compound	system	functional	remark	result
NH3* → NH2* + H* on ethylbenzene-precovered Mo(110) (1.7 molecules/nm²)	1.75 nm² cell, PhEt: ethylbenzene	rev-vdW-DF2	this method missed its lab check on clean surfaces' barriers; the search may have missed a lower arrangement of the layer	intrinsic activation energy of the surface step, from the adsorbed reactant 0.68 eV; reverse activation energy relative to the separately adsorbed products 1.65 eV
bond scission in Mo(HF)(NH)F5* to give Mo(NH)F5* and HF* on a β-Mo2N(001) slab terminated by Mo and N atoms	-	RPBE//rev-vdW-DF2	a bond is so stretched that an adsorbate may be little more than its pieces; only an estimate, as no saddle converged	intrinsic activation energy of the surface step, from the adsorbed reactant 0.01 eV
CH3OH* → CH3O* + H* on Ir(111) already carrying 13.6 × 10¹⁴ F adatoms/cm²	1.03 nm² cell	optB88-vdW//rev-vdW-DF2	the same calculation in rev-vdW-DF2 missed its lab check on clean surfaces' barriers	intrinsic activation energy of the surface step, from the adsorbed reactant 1.76 eV; reverse activation energy relative to the separately adsorbed products 0.59 eV; ΔEa,app (covered − clean), with gas-phase reference states -0.29 eV
bond scission of adsorbed CH3CO that gives CH3C* and O* on ruthenium (10-11)	-	r2SCAN+rVV10//rev-vdW-DF2	the same calculation in rev-vdW-DF2 missed its lab check	intrinsic activation energy of the surface step, from the adsorbed reactant 0.56 eV
decomposition of CHCCCHC* into CHCC* + CHC* on the Si-terminated (021) facet of TiSi2 in the C49 structure (cell axes a < c < b)	-	r2SCAN+rVV10//rev-vdW-DF2	the same calculation in rev-vdW-DF2 missed its lab check; the surface itself rearranges	intrinsic activation energy of the surface step, from the adsorbed reactant 1.19 eV
the reaction SiBr3CH3* → SiBr3* + CH3* on Si-terminated tetragonal MoSi2(112)	-	optB88-vdW//rev-vdW-DF2	the same calculation in rev-vdW-DF2 missed its lab check	intrinsic activation energy of the surface step, from the adsorbed reactant 1.56 eV; transition-state energy relative to the gas-phase reactant 0.91 eV
the reaction SiCl* → Cl* + Si* on Rh(111)	-	optB88-vdW//rev-vdW-DF2	the same calculation in rev-vdW-DF2 missed its lab check	intrinsic activation energy of the surface step, from the adsorbed reactant 0.76 eV
the reaction CHOH* → CH* + OH* on Ni/Si-terminated NiSi(111)	-	RPBE//rev-vdW-DF2	-	intrinsic activation energy of the surface step, from the adsorbed reactant 0.09 eV